Within HSE06, a substitutional Sn impurity at the Hf site adjacent to a substitutional C impurity at the O site in monoclinic HfO2 in P2_1/c, no. 14 is found to have a metastable transition level above valence band (+2/+1) of 3.17 eV, a metastable transition level below conduction band (+2/+1) of 2.52 eV, a metastable transition level above valence band (+1/0) of 3.12 eV, a metastable transition level below conduction band (+1/0) of 2.57 eV, a metastable transition level above valence band (0/-1) of 2.77 eV and a metastable transition level below conduction band (0/-1) of 2.92 eV.

Al on Zr's site next to Ge on Zr's site in monoclinic ZrO2 in P21/c was studied in HSE06, where its metastable transition level above valence band (-1/-2) equals 4.13 eV, its metastable transition level below conduction band (-1/-2) equals 1.08 eV, its metastable transition level above valence band (-2/-3) equals 3.54 eV and its metastable transition level below conduction band (-2/-3) equals 1.67 eV.

Within r2SCAN, C on Al's site next to Hf on Al's site in α-Al2O3 in R-3c is found to have a metastable transition level above valence band (+2/+1) of 3.40 eV.

Within HSE06, a substitutional Ga impurity at the Hf site adjacent to a substitutional F impurity at the O site in ordered Hf0.5Zr0.5O2 in Pc, no. 7 (ordered mixed crystal) (remark: the host may rearrange around F_O–Ga_Hf(-2)) is found to have a metastable transition level above valence band (-1/-2) of 4.78 eV and a metastable transition level below conduction band (-1/-2) of 0.80 eV.